{"formula": "φ-AgIn2", "sg": "I4/mcm", "case": "Sr_In, 1 in 16", "xc": "DFT (PBEsol)", "energy of substitution [eV]": -1.09}
{"formula": "NiAu4Ag", "sg": "P4/mmm", "xc": "mBEEF", "remark": "doubtful: it includes the strain energy of another functional's geometry", "formation energy [eV atom⁻¹]": 0.00}
{"formula": "MnPd8", "sg": "I4/mmm", "xc": "DFT (PBEsol)", "total magnetic moment per atom [Bohr magnetons per atom]": 0.58}
{"formula": "CoPdAs6", "sg": "C2/m", "xc": "DFT (PBEsol)", "formation energy [eV atom⁻¹]": -0.27}
{"formula": "Mg3Sn2ZnO6", "sg": "Pm", "case": "F_O (next to 1 Mg and 3 Sn), 1 in 24", "xc": "rVV10", "cell parameter a [Å]": 3.571, "lattice parameter b [Å]": 4.262, "lattice constant c [Å]": 10.74, "average of the 4 shortest interatomic distances from the doping site [Å]": 2.434, "relative change in volume per atom [%]": 2.164}
{"formula": "Ca7MgC16", "sg": "Fmmm", "xc": "PET-OMAD-S (machine-learned potential)", "average volume per atom [Å³/atom]": 16.3}
{"formula": "Zr5Ni2", "sg": "C2/c", "case": "(1 0 0) face, 7.6 Å film", "xc": "hybrid DFT (HSE06)", "near-Fermi-level density of states (DOS, window half-width ≈ 0.2 eV) [states/eV per atom]": 0.465}
{"formula": "Sc2SiTe", "sg": "R-3m", "case": "As_Si, 1 in 7", "xc": "DFT (r2SCAN)", "cell parameter a [Å]": 3.995, "lattice constant c [Å]": 20.09, "average of the 6 shortest interatomic distances from the doping site [Å]": 2.748, "relative change in volume per atom [%]": -0.139}
{"formula": "LaGa2Ge2", "sg": "P-3m1", "case": "(11-20) face, 8.8 Å film", "xc": "r2SCAN+SOC", "remark": "doubtful: it includes the strain energy of another functional's geometry", "surface energy γ [J/m²]": 0.83}
{"formula": "BaAgZn2", "sg": "R-3m", "case": "(11-20) face, 9.0 Å film", "xc": "hybrid DFT (HSE06)", "remark": "doubtful: it includes the strain energy of another functional's geometry", "surface energy γ [J/m²]": 0.62}
{"formula": "Ru4PdSi5", "sg": "P4/mmm", "case": "(101) surface, 11.4 Å film", "xc": "mBEEF", "remark": "doubtful: it includes the strain energy of another functional's geometry", "surface energy γ [J/m²]": 2.26}
{"formula": "Y3Ir2In4", "sg": "P-6", "xc": "DFT (r2SCAN)", "near-Fermi-level density of states (DOS, window half-width ≈ 0.4 eV) [states/eV per atom]": 0.534}